Compound, Case, Theory, Remark, Segregation energy from an interstitial site in bulk Cu (negative if bound) (most stable site) [eV]
fcc Cu Σ27(115)[1-10] symmetric tilt grain boundary with a solute B atom, 1.00 nm² per solute atom, RPBE, the same calculation in r2SCAN missed its lab check, -0.83
N at the coincidence interface of Cu(111) with N-terminated wurtzite AlN(000-1), "solute coverage 1 atom per 0.72 nm², 13:9 coincidence cell, 13.9° rotation, AlN strained -2.2% and -2.2%", PBEsol, "not checked against measurements; an idealized interface, with no sites tried inside the AlN; the cell's two interfaces act on each other across the thin layer", -0.56